Simulation summary

Task: estimate the r2SCAN+U result for monoclinic Ag2NiMnO4 (No. 10).
Answer: maximum phonon wavenumber 667 cm^-1, highest zone-center longitudinal optical phonon frequency 649 cm^-1, average phonon frequency 335 cm^-1, Debye temperature from the mean phonon frequency 642 K, largest phonon band gap 0 cm^-1 and phonon zero-point energy EZP 62.2 meV atom⁻¹

Task: estimate the r2SCAN+U+rVV10 result for CdCl2-type NiI2 (No. 166).
Answer: maximum phonon wavenumber 189 cm^-1, highest zone-center longitudinal optical phonon frequency 187 cm^-1, average phonon frequency 110 cm^-1, Debye temperature from the mean phonon frequency 211 K, largest phonon band gap 19 cm^-1 and phonon zero-point energy EZP 20.4 meV atom⁻¹

Q: What does r²SCAN give for Y2Ru2O7 pyrochlore (remark: may be too low, without LO-TO splitting)?
A: The maximum phonon wavenumber is 714 cm^-1.

Task: estimate the r²SCAN result for Sc3Al5O12 (Ia-3d).
Answer: maximum phonon wavenumber 927 cm^-1, average phonon frequency 450 cm^-1, Debye temperature from the mean phonon frequency 863 K, largest phonon band gap 50 cm^-1, phonon zero-point energy EZP 83.7 meV atom⁻¹ and gravimetric heat capacity at constant volume (298 K) 0.735 J/(g K)

Q: What does r²SCAN give for orthorhombic SrAg2Ta2O7 (No. 71)?
A: The maximum phonon wavenumber is 913 cm^-1.

Q: What does r2SCAN+U give for pyrochlore Lu2Mn2O7?
A: The maximum phonon wavenumber is 759 cm^-1, the average phonon frequency is 379 cm^-1, the Debye temperature from the mean phonon frequency is 727 K, the largest phonon band gap is 28 cm^-1, the phonon zero-point energy EZP is 70.5 meV atom⁻¹ and the gravimetric heat capacity at constant volume (298 K) is 0.356 J/(g K).

Task: estimate the r2SCAN+rVV10 result for triclinic Ga2CrS4 (No. 2) (remark: may be too low, without LO-TO splitting).
Answer: maximum phonon wavenumber 415 cm^-1

Task: estimate the r²SCAN result for trigonal YF3 (No. 165).
Answer: maximum phonon wavenumber 503 cm^-1, highest zone-center longitudinal optical phonon frequency 503 cm^-1, average phonon frequency 273 cm^-1, Debye temperature from the mean phonon frequency 525 K, largest phonon band gap 13 cm^-1 and phonon zero-point energy EZP 50.9 meV atom⁻¹

Q: What does r²SCAN give for x-Ca2SiO4 (No. 14)?
A: The maximum phonon wavenumber is 1021 cm^-1, the highest zone-center longitudinal optical phonon frequency is 1021 cm^-1, the average phonon frequency is 410 cm^-1, the Debye temperature from the mean phonon frequency is 787 K, the largest phonon band gap is 246 cm^-1 and the phonon zero-point energy EZP is 76.3 meV atom⁻¹.

Q: What does r2SCAN+rVV10 give for trigonal ordered Mg0.5Cd0.5Se0.5S0.5 (No. 156)?
A: The maximum phonon wavenumber is 357 cm^-1, the highest zone-center longitudinal optical phonon frequency is 357 cm^-1, the average phonon frequency is 182 cm^-1, the Debye temperature from the mean phonon frequency is 348 K, the largest phonon band gap is 0 cm^-1 and the phonon zero-point energy EZP is 33.8 meV atom⁻¹.

Task: estimate the r2SCAN+U result for monoclinic BaCoTeO6 (No. 5).
Answer: maximum phonon wavenumber 716 cm^-1, highest zone-center longitudinal optical phonon frequency 713 cm^-1, average phonon frequency 379 cm^-1, Debye temperature from the mean phonon frequency 727 K, largest phonon band gap 41 cm^-1 and phonon zero-point energy EZP 70.5 meV atom⁻¹

Q: What does r2SCAN+U give for Sr2NiMoO6 (I4/m)?
A: The maximum phonon wavenumber is 819 cm^-1, the average phonon frequency is 322 cm^-1, the Debye temperature from the mean phonon frequency is 617 K, the largest phonon band gap is 103 cm^-1, the phonon zero-point energy EZP is 59.9 meV atom⁻¹ and the gravimetric heat capacity at constant volume (298 K) is 0.467 J/(g K).

Task: estimate the r2SCAN+U result for orthorhombic BaFe3(PO4)3 (No. 74).
Answer: maximum phonon wavenumber 1163 cm^-1, highest zone-center longitudinal optical phonon frequency 1159 cm^-1, average phonon frequency 459 cm^-1, Debye temperature from the mean phonon frequency 880 K, largest phonon band gap 246 cm^-1 and phonon zero-point energy EZP 85.3 meV atom⁻¹

Q: What does r²SCAN give for CsCl-type PbS (remark: has imaginary modes; may be too low, without LO-TO splitting)?
A: The maximum phonon wavenumber is 241 cm^-1.

Task: estimate the r²SCAN result for monoclinic TaAs2 (No. 12) (remark: may be too low, without LO-TO splitting).
Answer: maximum phonon wavenumber 277 cm^-1

Q: What does r2SCAN+U give for rhombohedral Mn2InTaO6 (No. 146)?
A: The maximum phonon wavenumber is 768 cm^-1, the highest zone-center longitudinal optical phonon frequency is 768 cm^-1, the average phonon frequency is 324 cm^-1, the Debye temperature from the mean phonon frequency is 621 K, the largest phonon band gap is 69 cm^-1 and the phonon zero-point energy EZP is 60.2 meV atom⁻¹.

Task: estimate the r²SCAN result for trigonal Tl2SnF6 (No. 164).
Answer: maximum phonon wavenumber 575 cm^-1, highest zone-center longitudinal optical phonon frequency 575 cm^-1, average phonon frequency 207 cm^-1, Debye temperature from the mean phonon frequency 397 K, largest phonon band gap 170 cm^-1 and phonon zero-point energy EZP 38.5 meV atom⁻¹

Q: What does r²SCAN give for rhombohedral ScRhF6 (No. 148)?
A: The maximum phonon wavenumber is 670 cm^-1, the highest zone-center longitudinal optical phonon frequency is 670 cm^-1, the average phonon frequency is 307 cm^-1, the Debye temperature from the mean phonon frequency is 590 K, the largest phonon band gap is 79 cm^-1 and the phonon zero-point energy EZP is 57.2 meV atom⁻¹.

Q: What does r2SCAN+U give for orthorhombic FeUO4 (No. 29)?
A: The maximum phonon wavenumber is 739 cm^-1, the highest zone-center longitudinal optical phonon frequency is 739 cm^-1, the average phonon frequency is 306 cm^-1, the Debye temperature from the mean phonon frequency is 588 K, the largest phonon band gap is 11 cm^-1 and the phonon zero-point energy EZP is 57.0 meV atom⁻¹.

Task: estimate the r²SCAN result for tetragonal ordered BeTe0.6Se0.4 (No. 119).
Answer: maximum phonon wavenumber 565 cm^-1, average phonon frequency 294 cm^-1, Debye temperature from the mean phonon frequency 565 K, largest phonon band gap 178 cm^-1, phonon zero-point energy EZP 54.7 meV atom⁻¹ and gravimetric heat capacity at constant volume (298 K) 0.348 J/(g K)

Task: estimate the r²SCAN result for LiNbO3-type LiOsO3 (R3c).
Answer: maximum phonon wavenumber 778 cm^-1, average phonon frequency 387 cm^-1, Debye temperature from the mean phonon frequency 742 K, largest phonon band gap 75 cm^-1, phonon zero-point energy EZP 72.0 meV atom⁻¹ and gravimetric heat capacity at constant volume (298 K) 0.376 J/(g K)

Task: estimate the r²SCAN result for rhombohedral K3Tl3SnO8 (No. 166).
Answer: maximum phonon wavenumber 530 cm^-1, average phonon frequency 258 cm^-1, Debye temperature from the mean phonon frequency 495 K, largest phonon band gap 21 cm^-1, phonon zero-point energy EZP 48.0 meV atom⁻¹ and gravimetric heat capacity at constant volume (298 K) 0.328 J/(g K)

Task: estimate the r²SCAN result for triclinic KAlAs2O7 (No. 2).
Answer: maximum phonon wavenumber 1014 cm^-1, highest zone-center longitudinal optical phonon frequency 1000 cm^-1, average phonon frequency 416 cm^-1, Debye temperature from the mean phonon frequency 799 K, largest phonon band gap 110 cm^-1 and phonon zero-point energy EZP 77.4 meV atom⁻¹

Task: estimate the r²SCAN result for monoclinic Cs2CO3 (No. 14).
Answer: maximum phonon wavenumber 1464 cm^-1, highest zone-center longitudinal optical phonon frequency 1464 cm^-1, average phonon frequency 401 cm^-1, Debye temperature from the mean phonon frequency 769 K, largest phonon band gap 469 cm^-1 and phonon zero-point energy EZP 74.6 meV atom⁻¹

Task: estimate the r2SCAN+U result for triclinic Ni9O10 (No. 2).
Answer: maximum phonon wavenumber 596 cm^-1, highest zone-center longitudinal optical phonon frequency 580 cm^-1, average phonon frequency 342 cm^-1, Debye temperature from the mean phonon frequency 656 K, largest phonon band gap 9 cm^-1 and phonon zero-point energy EZP 63.6 meV atom⁻¹

Q: What does r²SCAN give for monoclinic Cu2HgSiTe2S2 (No. 5)?
A: The maximum phonon wavenumber is 483 cm^-1, the highest zone-center longitudinal optical phonon frequency is 483 cm^-1, the average phonon frequency is 171 cm^-1, the Debye temperature from the mean phonon frequency is 327 K, the largest phonon band gap is 71 cm^-1 and the phonon zero-point energy EZP is 31.7 meV atom⁻¹.

Task: estimate the r²SCAN result for RaZnAsF (P4/nmm).
Answer: maximum phonon wavenumber 339 cm^-1, highest zone-center longitudinal optical phonon frequency 339 cm^-1, average phonon frequency 139 cm^-1, Debye temperature from the mean phonon frequency 267 K, largest phonon band gap 8 cm^-1 and phonon zero-point energy EZP 25.9 meV atom⁻¹

Task: estimate the r2SCAN+rVV10 result for monoclinic InSbSe (No. 8).
Answer: maximum phonon wavenumber 221 cm^-1, highest zone-center longitudinal optical phonon frequency 221 cm^-1, average phonon frequency 123 cm^-1, Debye temperature from the mean phonon frequency 236 K, largest phonon band gap 34 cm^-1 and phonon zero-point energy EZP 22.8 meV atom⁻¹

Q: What does r2SCAN+rVV10 give for monoclinic Rb6IBr5 (No. 12)?
A: The maximum phonon wavenumber is 128 cm^-1, the highest zone-center longitudinal optical phonon frequency is 128 cm^-1, the average phonon frequency is 71 cm^-1, the Debye temperature from the mean phonon frequency is 137 K, the largest phonon band gap is 0 cm^-1 and the phonon zero-point energy EZP is 13.3 meV atom⁻¹.

Task: estimate the r2SCAN+rVV10 result for rhombohedral Li(O2)4 (No. 166) (remark: may be too low, without LO-TO splitting).
Answer: maximum phonon wavenumber 1575 cm^-1

Task: estimate the r2SCAN+U result for monoclinic V3Si2O8 (No. 7).
Answer: maximum phonon wavenumber 1038 cm^-1, highest zone-center longitudinal optical phonon frequency 1023 cm^-1, average phonon frequency 468 cm^-1, Debye temperature from the mean phonon frequency 897 K, largest phonon band gap 111 cm^-1 and phonon zero-point energy EZP 87.0 meV atom⁻¹

Q: What does r²SCAN give for monoclinic KClO3?
A: The maximum phonon wavenumber is 1044 cm^-1, the highest zone-center longitudinal optical phonon frequency is 1044 cm^-1, the average phonon frequency is 365 cm^-1, the Debye temperature from the mean phonon frequency is 701 K, the largest phonon band gap is 322 cm^-1 and the phonon zero-point energy EZP is 67.9 meV atom⁻¹.